Crystal & System & Theory & Shortest bond length Ru-Ru [Å] & Longest bond length Ru-Ru [Å] & Bond length Ru-Ti (to the adsorbate) [Å] \\
\hline
adsorbate-free Ru(0001) & surface Ru atom (bonded to 9 Ru, and to Ti of the adsorbate; level with the adsorbate-free surface's top heavy atom) beside intact adsorbed TiF4, surface concentration Γ = 0.99 nm⁻² & r²SCAN+rVV10 & 2.57 & 2.82 & 2.47 \\